First-principles data

With harmonic transition-state theory on RPBE//rev-vdW-DF2, we obtain for the CH₂CH + O → C₂H₂ + OH reaction with all species adsorbed on Cu(111) a log10 of the forward rate constant in site⁻¹ s⁻¹ at 200 °C and unit coverages of 4.5, a log10 of the forward rate constant in site⁻¹ s⁻¹ at 300 °C and unit coverages of 5.9, a log10 of the forward rate constant in site⁻¹ s⁻¹ at 400 °C and unit coverages of 7.0 and a log10 of the reverse rate coefficient in s⁻¹ per surface site at 300 °C, for unit coverages of the reacting species of 2.2.

Calculations on the reaction Rh(PF3)2* → Rh(PF3)* + PF3* on Rh(211) with harmonic transition-state theory on rev-vdW-DF2 (remark: this method missed its lab check on barriers; the saddle is mainly another motion than the bond's breaking) yield a log10 of the forward rate constant in s⁻¹ at 200 °C of 11.5, a log10 of the forward rate constant in s⁻¹ at 300 °C of 11.6, a log10 of the forward rate constant in s⁻¹ at 400 °C of 11.7 and a log10 of the reverse rate coefficient in s⁻¹ per surface site at 300 °C, for unit coverages of the reacting species of 10.3.

With harmonic transition-state theory on optB88-vdW//rev-vdW-DF2, we obtain for the reaction Mo(CH3NCH2)(N(CH3)2)* → Mo(N(CH3)2)* + CH3NCH2* on Mo(111) (remark: the same calculation in rev-vdW-DF2 missed its lab check on barriers) a log10 of the forward rate constant in s⁻¹ at 200 °C of 7.3, a log10 of the forward rate constant in s⁻¹ at 300 °C of 8.4, a log10 of the forward rate constant in s⁻¹ at 400 °C of 9.2 and a log10 of the reverse rate coefficient in s⁻¹ per surface site at 300 °C, for unit coverages of the reacting species of 7.5.

Calculations on CH₂C(CH)CH₂(ads) → CH₂C(C)CH₂(ads) + H(ads) on the Ru(10-11) surface with harmonic transition-state theory on r2SCAN+rVV10//rev-vdW-DF2 (remark: the same calculation in rev-vdW-DF2 missed its lab check on barriers) yield a log10 of the forward rate constant in s⁻¹ at 200 °C of 11.6, a log10 of the forward rate constant in s⁻¹ at 300 °C of 11.9, a log10 of the forward rate constant in s⁻¹ at 400 °C of 12.1 and a log10 of the reverse rate coefficient in s⁻¹ per surface site at 300 °C, for unit coverages of the reacting species of 5.3.

With harmonic transition-state theory on r2SCAN+rVV10//rev-vdW-DF2, we obtain for the reaction chain-C6* → CCCCC* + C* on Al/Ir-terminated IrAl(110) (chain-C6: a chain of bare carbon atoms) (remark: the same calculation in rev-vdW-DF2 missed its lab check on barriers) a log10 of the forward rate constant in s⁻¹ at 200 °C of -8.5, a log10 of the forward rate constant in s⁻¹ at 300 °C of -4.8, a log10 of the forward rate constant in s⁻¹ at 400 °C of -2.2 and a log10 of the reverse rate coefficient in s⁻¹ per surface site at 300 °C, for unit coverages of the reacting species of 0.4.

With harmonic transition-state theory on RPBE//rev-vdW-DF2, we obtain for splitting of chemisorbed or physisorbed Al(CH₃)Cl₂ into AlCl₂* + CH₃* on aluminum-terminated θ-CuAl₂(001) a log10 of the forward rate constant in s⁻¹ at 200 °C of 3.3, a log10 of the forward rate constant in s⁻¹ at 300 °C of 4.9, a log10 of the forward rate constant in s⁻¹ at 400 °C of 6.0, a log10 of the reverse rate coefficient in s⁻¹ per surface site at 300 °C, for unit coverages of the reacting species of 5.6 and a log10 of the probability of reaction per surface impingement from the gas at 300 °C of -4.5.

Calculations on the reaction Ta(CH3)3Cl2* + Al(CH3)2Cl* → Ta(CH3)3Cl* + Al(CH3)2Cl2* on Al-terminated Al3Ta(110) with harmonic transition-state theory on rev-vdW-DF2 (remark: this method missed its lab check on barriers; an adsorbed state has a lower form, perhaps behind a barrier; only an estimate, as no saddle converged; further bonds break past the saddle) yield a log10 of the forward rate constant in site⁻¹ s⁻¹ at 200 °C and unit coverages of 2.4, a log10 of the forward rate constant in site⁻¹ s⁻¹ at 300 °C and unit coverages of 4.3 and a log10 of the forward rate constant in site⁻¹ s⁻¹ at 400 °C and unit coverages of 5.6.

With harmonic transition-state theory on RPBE//rev-vdW-DF2, we obtain for the reaction cyclo[CH(SiH3)CHCHCHCH]* → (Cp)* + SiH3* on Si-terminated IrSi(011) (axes b < a < c) (remark: a much lower path may exist; it probably has a faster way to split) a log10 of the forward rate constant in s⁻¹ at 200 °C of -13.1, a log10 of the forward rate constant in s⁻¹ at 300 °C of -8.7, a log10 of the forward rate constant in s⁻¹ at 400 °C of -5.6, a log10 of the reverse rate coefficient in s⁻¹ per surface site at 300 °C, for unit coverages of the reacting species of -15.5 and a log10 of the probability of reaction per surface impingement from the gas at 300 °C of -24.1.

With harmonic transition-state theory on rev-vdW-DF2, we obtain for the reaction chd* → cyclo[CH2CHCHCHCHCH]* + H* on Si-terminated hexagonal MoSi2(10-11) (chd: 1,3-cyclohexadiene) (remark: this method missed its lab check on barriers) a log10 of the forward rate constant in s⁻¹ at 200 °C of 2.5, a log10 of the forward rate constant in s⁻¹ at 300 °C of 4.3, a log10 of the forward rate constant in s⁻¹ at 400 °C of 5.6, a log10 of the reverse rate coefficient in s⁻¹ per surface site at 300 °C, for unit coverages of the reacting species of 6.4 and a log10 of the probability of reaction per surface impingement from the gas at 300 °C of -1.2.

With harmonic transition-state theory on RPBE//rev-vdW-DF2, we obtain for the reaction H2* + F* → HF* + H* on Ir(211) (remark: the program warned about an electronic state; the path may rise further; only an estimate, as no saddle converged) a log10 of the forward rate constant in site⁻¹ s⁻¹ at 200 °C and unit coverages of 9.6, a log10 of the forward rate constant in site⁻¹ s⁻¹ at 300 °C and unit coverages of 9.8, a log10 of the forward rate constant in site⁻¹ s⁻¹ at 400 °C and unit coverages of 10.0 and a log10 of the reverse rate coefficient in s⁻¹ per surface site at 300 °C, for unit coverages of the reacting species of 7.0.

Calculations on the reaction CCN* → CN* + C* on Ru/Si-terminated CsCl-type RuSi(110) with harmonic transition-state theory on rev-vdW-DF2 (remark: this method missed its lab check on barriers) yield a log10 of the forward rate constant in s⁻¹ at 200 °C of -1.0, a log10 of the forward rate constant in s⁻¹ at 300 °C of 1.4, a log10 of the forward rate constant in s⁻¹ at 400 °C of 3.1 and a log10 of the reverse rate coefficient in s⁻¹ per surface site at 300 °C, for unit coverages of the reacting species of 3.5.